Compound; System; Functional; Total IAO charge on the outer water molecules [e]
[Ti(NO₃)(H₂O)₅]²⁺ dissolved in water; "pentagonal bipyramidal, doublet, ligand bound by 2 O; ligand, in any protonation state: nitrate"; ωB97M-V/SMD//B3LYP-D4 with 12 explicit outer waters; 0.72
aqueous [Ni(NH3)6]³⁺; octahedral, doublet; ωB97M-V/SMD//B3LYP-D4 with 12 explicit outer waters; 0.37
[AsO₂(HPO₄)(OH)]²⁻ in aqueous solution; "tetrahedral, singlet, ligand bound by 1 phosphoryl O, protonated at phosphoryl O; ligand, in any protonation state: phosphate"; ωB97M-V/SMD//B3LYP-D4 with 12 explicit outer waters; -0.53
aqueous [RuI2(H2O)4]⁺; octahedral, doublet; ωB97M-V/SMD//B3LYP-D4 with 12 explicit outer waters; 0.62
[Au(NO₃)(OH)]− in water; "linear, singlet, ligand bound by 1 O; ligand, in any protonation state: nitrate"; ωB97M-V/SMD//B3LYP-D4 with 12 explicit outer waters; -0.23
aqueous [V(C3H2O4)(H2O)4]⁺; "octahedral, triplet, ligand bound by 2 carboxyl O; ligand, in any protonation state: malonate"; ωB97M-V/SMD//B3LYP-D4 with 12 explicit outer waters; 0.52
Cr(CH₃N₅)₂(OH)₂(H₂O)₂⁺ (aq); "octahedral, quartet, ligand bound by 2 ring N, protonated at ring N ×2; ligand, in any protonation state: 5-aminotetrazolate"; ωB97M-V/SMD//B3LYP-D4 with 12 explicit outer waters; 0.18
[WF(OH)₃(H₂O)₂] dissolved in water; octahedral, spin multiplicity 3; ωB97M-V/SMD//B3LYP-D4 with 12 explicit outer waters; 0.10
aqueous [Ge(C4H5O5)(OH)3]; "trigonal bipyramidal, singlet, ligand bound by 1 alcohol O and 1 carboxyl O, protonated at carboxyl O ×2; ligand, in any protonation state: L-malate"; ωB97M-V/SMD//B3LYP-D4 with 12 explicit outer waters; 0.04
[Hf(C₆H₁₀NO₄)(OH)(H₂O)₂] dissolved in water; "capped trigonal prismatic, singlet, ligand bound by 2 alcohol O, 1 amine N and 1 carboxyl O; ligand, in any protonation state: bicinate"; ωB97M-V/SMD//B3LYP-D4 with 12 explicit outer waters; -0.10
Co(C₂H₄NO₂)₂(H₂O)₂⁺ (aq); "octahedral, singlet, ligand bound by 2 amine N and 2 carboxyl O; ligand, in any protonation state: glycinate"; ωB97M-V/SMD//B3LYP-D4 with 12 explicit outer waters; 0.25
[Fe(C₇H₅O₂)(H₂O)₅]²⁺ dissolved in water; "octahedral, sextet, ligand bound by 1 carboxyl O; ligand, in any protonation state: benzoate"; ωB97M-V/SMD//B3LYP-D4 with 12 explicit outer waters; 0.76